First-principles data

Task: estimate the r²SCAN+rVV10 result for Rb2AgSbS4 (P21/c, monoclinic).
Answer: elastic stiffness C11 37.0 GPa, elastic stiffness C12 17.1 GPa, elastic stiffness C13 15.3 GPa, elastic stiffness C22 45.7 GPa, elastic stiffness C23 20.6 GPa and elastic stiffness C33 41.2 GPa

Task: estimate the r2SCAN meta-GGA result for Ba8PdPtAu2 (P2/m, monoclinic).
Answer: elastic stiffness C46 1.7 GPa

Q: What does r2SCAN meta-GGA give for BaRh2SnGe (I4mm)?
A: The elastic stiffness C11 is 135 GPa, the elastic stiffness C12 is 63.3 GPa, the elastic stiffness C13 is 46.3 GPa, the elastic stiffness C33 is 57.0 GPa, the elastic stiffness C44 is 45.0 GPa and the elastic stiffness C66 is 59.6 GPa.

Task: estimate the r²SCAN+U result for Cr4O3F9 (P1, triclinic).
Answer: elastic stiffness C24 15.6 GPa, elastic stiffness C25 1.1 GPa, elastic stiffness C26 3.3 GPa, elastic stiffness C34 -10.3 GPa, elastic stiffness C35 -7.5 GPa and elastic stiffness C36 4.8 GPa